DFT results

With r2SCAN, we obtain for a neutral Ga vacancy in TaMn4Ga (F-43m) (24-atom cell) a density of states within about 0.4 eV of the Fermi energy of 0.972 states/eV per atom, a spin polarisation of the electronic states near the Fermi level of 37.89 %, a total spin magnetic moment of the cell of 13.98 Bohr magnetons and a highest spin magnetic moment among all atomic sites of 1.789 Bohr magnetons.

Calculations on a (100)-oriented film of AlZnCa (about 9 Å thick (on the ordered crystal's own axes)) with PBEsol yield a density of states within about 0.2 eV of the Fermi energy of 0.653 states/eV per atom.

Calculations on the (001) facet of PtIr (I4<sub>1</sub>/amd) (15.5 Å film) with optPBE-vdW yield a work function φ of 5.84 eV.

With PBEsol, we obtain for a neutral antimony self-interstitial in Al<sub>2</sub>Ga<sub>5</sub>As<sub>6</sub>Sb (R3m) (42-atom cell) (remark: doubtful: it relaxed to a cell whose proportions differ from the given one's by over 8%) a total spin magnetic moment of the cell of 0.500 Bohr magnetons and a highest spin magnetic moment among all atomic sites of 0.089 Bohr magnetons.

Calculations on As substituting for Te (site 2 of 3) in Mg3Cd2ZnTe6 (P-4m2) (1 in 24) with HSE06 yield a calculated E<sub>LUMO</sub> − E<sub>HOMO</sub> of 0.000 eV.

Calculations on a 2D sheet of In<sub>2</sub>SiS<sub>3</sub> (P-1) (3 layers) with HSE06 (remark: doubtful: the k-points may have missed a band edge, or a crossing of bands) yield an EA of 2.72 eV.

With N12, we obtain for C substituting for N (site 2 of 4) in Hf3Zr5N8 (P-1) (1 in 16) a density of states within about 0.4 eV of the Fermi energy of 0.311 states/eV per atom.

Calculations on AlMnAg<sub>2</sub>S<sub>4</sub> (I-4) with HSE03 yield a highest spin magnetic moment among all atomic sites of 4.221 Bohr magnetons.

With LDA, we obtain for Hf<sub>2</sub>PSe (R3m) a density of states within about 0.2 eV of the Fermi energy of 0.601 states/eV per atom and an average v<sub>F</sub> of 4.676 10⁵ m/s.

With r2SCAN, we obtain for manganese at the silicon position in β-MoSi<sub>2</sub> (1 in 18) (remark: doubtful: the moment doesn't fit the electron count, so bands are partly filled on this k-mesh) a calculated E<sub>LUMO</sub> − E<sub>HOMO</sub> of 0.000 eV.

Calculations on a (010)-oriented film of Li<sub>2</sub>FrAs (about 14 Å thick (on the ordered crystal's own axes), with In for the outermost Li) with r2SCAN yield a calculated smallest direct gap of 1.294 eV.

With HSE06, we obtain for the (010) facet of Sr<sub>2</sub>GeNAs (P2<sub>1</sub>/m) (3.9 Å film) an avg. NN distance r<sub>NN</sub> of 2.198 Å, a geometric slab thickness excluding atomic radii of 3.046 Å and a minimum interatomic distance of 1.778 Å.

With PBEsol, we obtain for SnSrS<sub>2</sub>F (P4/nmm) (remark: without LO-TO splitting) a highest optical phonon frequency at Γ of 375 cm⁻¹.

With HSE06, we obtain for AuCu2Zn (Pmm2) a density of states within about 0.4 eV of the Fermi energy of 0.235 states/eV per atom.

With r2SCAN, we obtain for the neutral carbon vacancy (4-fold site) in SnSi<sub>5</sub>C<sub>2</sub>Ge<sub>4</sub> (P3m1) (36-atom cell, from the pure elements) an E<sub>f</sub> of 0.09 eV.

With PET-OMAD-S (machine-learned potential), we obtain for the neutral bismuth vacancy (site 1 of 2) in Bi<sub>5</sub>Ba<sub>8</sub>Se (I-4) (28-atom cell, from the pure elements) an E<sub>f</sub> of 1.03 eV.

With r2SCAN, we obtain for BaSrCu2Ge6 (Amm2) a V/N of 20.6 Å3/atom.

With r2SCAN, we obtain for CaCu2O3 (Pmmn) a density of states within about 0.4 eV of the Fermi energy of 0.273 states/eV per atom.

Calculations on the (110) facet of Al<sub>4</sub>Cu<sub>3</sub>Mn (P4/mmm) (8.2 Å film) with PBEsol yield a work function φ of 4.61 eV.

Calculations on a 2D sheet of ZrHfS<sub>3</sub>Se (C2/m) (2 layers) with HSEsol yield an EA of 5.15 eV.

Calculations on a neutral oxygen self-interstitial in IrRb<sub>4</sub>O<sub>4</sub> (I4/m) (36-atom cell) with GW (G0W0 from r2SCAN) (remark: not the ground state) yield a calculated largest eigenvalue gap in the neighborhood of the Fermi level of 2.489 eV and a calculated E<sub>LUMO</sub> − E<sub>HOMO</sub> of 2.489 eV.

Calculations on Mg<sub>2</sub>Si<sub>3</sub>O<sub>8</sub> (C2/m) with r2SCAN yield a ΔE<sub>f</sub> of -2.93 eV per atom.

With SCAN+rVV10, we obtain for ZnNi<sub>3</sub>Co<sub>3</sub>Ru (Fmm2) a total magnetic moment per atom of 1.00 μB per atom.

Calculations on InSbSnS (R3m) with r2SCAN yield a V/N of 30.9 Å3/atom.